Computed values

Mn7Pd9 (I4/mmm) by BEEF-vdW (remark: not the ground state) → net spin moment 1.98 μB per atom
Ag2ZnSnS3Te (Cm) by SG4 → volume per atom 24.0 Å3/atom
Rb2TeO2F4 (I4/m) by DFT-HSE06 → K0 12 GPa
InGa3NSb3 (P3m1) by DFT-r2SCAN → N(E) within ~0.2 eV of EF 0.197 states/eV per atom
Rb4MoS4 (P-43m) by SevenNet-l3i5 (machine-learned potential) → K0 8 GPa
Na2SiMoN4 (I-4), ε_biax = +3% in the (001) plane by DFT-PBEsol → computed smallest valence-to-conduction band gap at the same k-point 2.490 eV
BaSrFe2O6 (P4/mmm), spins parallel by DFT-HSE06 → computed bandgap energy 0.00 eV
C6H10BrNPbS2 (P-1) by DFT (LDA) → computed bandgap energy 2.94 eV
CrPt4 (P-1) by DFT-PBEsol → unit cell dimension a 3.859 Å, cell length b 4.738 Å, unit cell dimension c 4.742 Å, mass per unit volume 19.10 g/cm3, mean nearest-neighbour (NN) spacing 2.708 Å, minimum distance from Pt to its nearest neighbors 2.704 Å
Ru2NiCuAl2 (P4mm), -0.5% uniaxial strain along [100] by DFT-r2SCAN → volume per atom 12.6 Å3/atom
Sb3Te4 (P63/m), at the lattice parameters of Sb3Se4 by HSEsol → computed bandgap energy 0.00 eV
Sn3CdO4 (Amm2), at the lattice parameters of Sn3ZnO4 by DFT-r2SCAN → computed bandgap energy 0.00 eV